Simulation summary

Calculations on ZnAl<sub>2</sub>SiP<sub>4</sub> (I-42m) with DFT-HSE06 (remark: without LO-TO splitting) yield a highest-frequency Γ mode without LO–TO splitting of 488 cm⁻¹.